First-principles data

At the r2SCAN+D3(BJ) level, a neutral missing W atom (v$_\text{W}$) (site 3 of 3) in W$_{3}$TaS$_{5}$Se$_{3}$ (P3m1) (cell size N$_{atoms}$ = 36) shows an average DOS within approximately ±0.4 eV of the Fermi level of 0.337 states/eV per atom.
According to r2SCAN meta-GGA, AgAu$_{2}$VSe$_{4}$ (silver gold vanadium selenide) (P-42m) (remark: doubtful: the cell and its end members may not have kept one structure) has an alloy formation enthalpy from the P-43m parent compounds Au$_{3}$VSe$_{4}$ and Ag$_{3}$VSe$_{4}$ of -0.112 meV per atom.
At the DFT (PBEsol) level, a vanadium-for-Cd substitution in CdO (cadmium oxide) (Fm-3m) (on 1 of 16 sublattice sites) shows an average DOS within approximately ±0.4 eV of the Fermi level of 0.173 states/eV per atom, a DOS spin polarization near E$_{F}$ of 69.15 %, a net spin magnetisation per cell of 1.733 μB and a maximum local spin moment of 1.372 μB.
According to r2SCAN meta-GGA, Ni4Si (I4/m) has an a of 5.424 Å and a cell length c of 3.543 Å.
At the HSE06@PBE level, a (010) film of KCNS (about 13 Å thick, with Te for the outermost S) shows a theoretical band gap of 4.62 eV.
At the r2SCAN meta-GGA level, Zn$_{4}$Se$_{3}$Te (I-42m) shows an electron effective mass of 0.12 m_0.
At the PET-OMAD-S (machine-learned potential) level, AgNO$_{3}$(001) (P2$_{1}$2$_{1}$2) (5.1 Å thick layer) shows a surface energy per unit area of 0.15 J/m².
According to HSE06 hybrid DFT, intermetallic Ru$_{2}$RhNi$_{2}$Al$_{5}$(110) (P4mm) (8.4 Å thick layer) (remark: doubtful: it includes the strain energy of another functional's geometry) has a surface energy per unit area of 2.15 J/m².
At the DFT (PBEsol) level, a S-for-B substitution (S$_\text{B}$) in τ-Al$_{3}$Co$_{20}$B$_{6}$ (on 1 of 6 sublattice sites) shows an a of 10.40 Å, a mean distance between the dopant and its 8 nearest neighbours of 2.127 Å and an atomic volume change ΔΩ/Ω$_{0}$ of 2.127 %.
At the optB88-vdW level, RbGeF$_{2}$Cl(010) (P2$_{1}$/m) (18.0 Å thick layer) shows a valence band maximum below the vacuum level of 6.04 eV.
At the DFT-LDA level, Ta$_{2}$ZnCl$_{6}$ (tantalum zinc chloride) (C2/m) (remark: doubtful: the average over energy may be far from the value at the Fermi level itself, and can even change the other way) shows an average DOS within approximately ±0.4 eV of the Fermi level of 0.269 states/eV per atom.
At the DFT (PBEsol) level, a thin film exposing the (11-20) face of intermetallic YScAu$_{2}$Ga$_{2}$ (approximately 9 Å thick) shows an a of 6.772 Å, a cell parameter along the b axis of 7.647 Å, an average nearest-neighbour interatomic distance of 2.683 Å and an out-of-plane distance between the outermost atoms of 7.104 Å.
According to HSE03, a neutral missing Ta atom (v$_\text{Ta}$) in intermetallic TaWCr$_{2}$ (P4/mmm) (cell size N$_{atoms}$ = 32) has an average DOS within approximately ±0.4 eV of the Fermi level of 0.587 states/eV per atom.
At the r2SCAN meta-GGA level, intermetallic ZrTi$_{4}$(100) (I4/m) (13.1 Å thick layer) shows a surface energy per unit area of 1.82 J/m².
According to r2SCAN meta-GGA, Ga substituting for Hf in Hf2Si (I4/mcm) (1 in 16) has an average DOS within approximately ±0.4 eV of the Fermi level of 0.464 states/eV per atom.
At the GAM level, an O-for-N substitution (O$_\text{N}$) in Zr$_{3}$TiN (zirconium titanium nitride) (R-3m) (on 1 of 7 sublattice sites) shows a ΔE$_{sub}$ of -2.29 eV.
At the r2SCAN meta-GGA level, a neutral missing Ru atom (v$_\text{Ru}$) in intermetallic Hf$_{2}$RuZn (P4/mmm) (cell size N$_{atoms}$ = 32) shows an average outward relaxation of the first-neighbor shell around the defect of -0.059 Å and a maximum host-atom displacement of 0.060 Å.
According to r2SCAN meta-GGA, intermetallic Ru$_{2}$Al$_{3}$ (I4/mmm) has an average DOS within approximately ±0.4 eV of the Fermi level of 0.299 states/eV per atom.
According to DFT (PBEsol), a (11-20)-oriented surface of CaIr$_{2}$O$_{6}$ (calcium iridium oxide) (P-31m) (5.2 Å thick layer) (remark: doubtful) has a surface energy per unit area of 1.22 J/m².
According to DFT-LDA, intermetallic FeNi$_{2}$(110) (I4/mmm) (8.7 Å thick layer) (remark: doubtful: it includes the strain energy of another functional's geometry) has a surface energy per unit area of 2.92 J/m².
At the r2SCAN meta-GGA level, Sb substituting for Se (site 2 of 2) in W3Se2Te4 (P3m1) (1 in 8) (remark: doubtful: it includes the strain energy of another functional's geometry) shows a ΔE$_{sub}$ of 1.95 eV.
According to r2SCAN+rVV10+SOC, a (010)-oriented surface of La$_{2}$AlSi (lanthanum aluminum silicide) (Pmc2$_{1}$) (18.2 Å thick layer) has an average DOS within approximately ±0.2 eV of the Fermi level of 0.989 states/eV per atom.
At the DFT (PBEsol) level, the (10-10) surface of Nb2RhAl3 (P63/mmc) (9.0 Å film) shows an electron work function of 3.96 eV.
According to HSE06 hybrid DFT, intermetallic RhCoNiAl$_{3}$(11-20) (P3m1) (6.1 Å thick layer) (remark: doubtful) has an electron work function of 4.76 eV.